When a (010) film of TiVO4 (about 8 Å thick ({100} on the underlying tetragonal axes), with Se for the outermost O) is calculated with HSE06 (remark: doubtful), the calculated Eg is 1.68 eV.
When the (1 1 0) FeGa3Mg2 surface (Cmcm) (9.0 Å thick film) is calculated with HSE06 (remark: doubtful: it includes the strain energy of another functional's geometry), the surface energy σ is 0.72 J/m2.
When Ag2Cl6InNa (R3) is calculated with LDA (remark: doubtful: it includes the strain energy of another functional's geometry), the formation energy is -1.09 eV atom⁻¹.
We ran HISS on the (1 1 1) Mg2NSc6 surface (Fm-3m) (15.7 Å thick film) and found that its WF is 4.06 eV.
We ran HSE06 on the (11-20) surface of MgCdTe2 (R3m) (6.9 Å film) and found that its surface energy σ is 0.31 J/m2.
When the (1 0 0) O4RuTa surface (I41md) (10.2 Å thick film) is calculated with r²SCAN+rVV10, the WF is 5.33 eV.
When the (10-10) AlCu2IrSc4 surface (R-3m) (5.3 Å thick film) is calculated with HSE06, the DOS near EF (about ±0.2 eV) is 0.635 states/eV per atom.
When a 2D sheet of BiInSb2Se6 (Cm) (1 monolayer) is calculated with LDA (remark: doubtful), the electron affinity is 5.01 eV.
We ran PBEsol on neutral Vac_Al (5-fold site) in Al2CaCu2 (P4/nmm) (supercell of 30 atoms) and found that its DOS near EF (about ±0.4 eV) is 0.479 states/eV per atom.
We ran HSE06 on the (1 0 0) Cr2O6Re surface (P42/mnm) (9.0 Å thick film) and found that its calculated Eg is 0.76 eV.
We ran HSE06 on the (1 0 0) LaRhScSi2 surface (I-4m2) (8.3 Å thick film) (remark: doubtful: it includes the strain energy of another functional's geometry) and found that its surface energy σ is 1.65 J/m2.
We ran r²SCAN on Ba5S4Te (I4/m) and found that its formation energy is -2.33 eV atom⁻¹.
When a (110) slab of CrGdO4 (≈10 Å thick, O → Se substitution at the outermost O sites) is calculated with PBEsol, the avg. NN distance rNN is 1.885 Å, the vertical height h between the lowest and highest atoms is 10.83 Å and the distance from a substituent to the closest unsubstituted atom of the slab is 2.217 Å.
We ran PBEsol on a neutral In-on-Au antisite in AuCuIn2Sn4 (P3m1) (32-atom cell) (remark: doubtful: the cell, or its vacuum, may be too small for this result) and found that its DOS near EF (about ±0.4 eV) is 0.434 states/eV per atom.
When Sr_K (site 2 of 2) in Cl6K2NaSb (R3) (1 in every 8 substituted) is calculated with r²SCAN+D3(BJ)-ATM (remark: doubtful: a missing or small moment may come from starting with too little spin, or none), the energy of substitution is -0.05 eV.
When Ti2MoP2 (P4/mbm) is calculated with r²SCAN, the C33 is 289.2 GPa, the C44 is 120.9 GPa, the Poisson's ratio from the Hill-averaged bulk and shear moduli is 0.251, the isotropic aggregate VP is 7.363 km s⁻¹, the transverse sound velocity vt of the polycrystalline aggregate is 4.244 km s⁻¹ and the Debye temperature derived from elastic moduli is 580.7 K.